DFT results

Q: What does MACE-MPA-0 (machine-learned potential) give for cubic PtIn7 in Fm-3m, No. 225?
A: The longitudinal speed of sound in a polycrystal is 2.637 km/s, the transverse speed of sound in a polycrystal is 0.831 km/s and the elastic Debye temperature is 97.14 K.